DFT results

Formula; Space group; Theory; Remark; Surface energy γ [J/m^2]
cubic ZnIr₂S₄ (110) surface; #227; r2SCAN; may be polar; 1.2
rhombohedral ScTi₂Mo₂Tc₂ (101̄4) surface; #166; r2SCAN; -; 2.5